We ran DFT-r2SCAN on Pd3NiSi2 (space group P-4m2) and found that its density is 8.240 g cm⁻³, its average nearest-neighbor distance is 2.410 Å, its unit-cell parameter a is 3.993 Å, its cell length c is 5.488 Å and its mean distance between the palladium site and the 4 closest atoms is 2.437 Å.
When LuMoN3 (space group Cmcm) is calculated with DFT-PBEsol, the density is 8.177 g cm⁻³, the average nearest-neighbor distance is 1.936 Å, the unit-cell parameter a is 3.383 Å, the cell length b is 12.77 Å, the cell length c is 5.886 Å and the mean distance between the lutetium site and the 5 closest atoms is 2.331 Å.
When B₆AsN₅ (space group P31m) is calculated with DFT-r2SCAN, the density is 4.100 g cm⁻³, the average nearest-neighbor distance is 1.629 Å, the unit-cell parameter a is 4.682 Å, the cell length c is 4.477 Å, the average distance d_avg from N to the 4 nearest atoms is 1.623 Å and the average distance d_avg from As to the 4 nearest atoms is 1.911 Å.
We ran DFT-r2SCAN on Ca₂WSeO₈ (space group I4̄) and found that its density is 5.096 g cm⁻³, its average nearest-neighbor distance is 1.843 Å, its unit-cell parameter a is 5.171 Å, its cell length c is 11.48 Å, its average distance d_avg from W to the 4 nearest atoms is 1.797 Å and its average distance d_avg from Se to the 4 nearest atoms is 1.660 Å.